Calculated properties

When a neutral Al vacancy defect (site 2 of 3) in Al8 Co1 Hf2 [P4/mmm, No. 123] (33-atom supercell, elemental reference states) is calculated with HSE06 (remark: doubtful: it includes the strain energy of another functional's geometry), the E_f is 1.51 eV. When LaCeCoNiN [Imma] is calculated with PBEsol, the electronic DOS in a window of about ±0.4 eV centered on the Fermi energy is 1.977 states/eV per atom, the electron spin polarization in an energy window around EF is 25.21 %, the maximum local spin moment is 0.352 μ_B and the formation energy referenced to the P4/mmm phases of La2CoNiN and Ce2CoNiN is 19.41 meV per atom.